First-principles data

Na2Be2AsSb (P-6m2) / PBEsol / lattice parameter along the a axis 3.991 Å / unit-cell parameter c 9.017 Å / crystal density 3.480 g cm⁻³ / mean nearest-neighbour distance 2.591 Å
Zn4TeSe3 (P-43m), at 2 GPa / PBE / lattice parameter along the a axis 5.784 Å / crystal density 5.374 g cm⁻³ / mean nearest-neighbour distance 2.491 Å / shortest Te–neighbor distance in the first coordination shell 2.592 Å / largest Te–ligand distance in the first coordination shell 2.592 Å / volume strain εV -3.436 %
hexagonal Mn3FeSiO7 (P6_3, hexagonal) / PBE+U / lattice parameter along the a axis 8.077 Å / unit-cell parameter c 4.961 Å
monoclinic WMo2Pt6 (C2/m, monoclinic) / PBEsol / lattice parameter along the a axis 9.153 Å / b lattice parameter 2.747 Å / unit-cell parameter c 11.41 Å / crystal density 19.15 g cm⁻³ / mean nearest-neighbour distance 2.716 Å / lattice parameter β (conventional cell) 110.8 °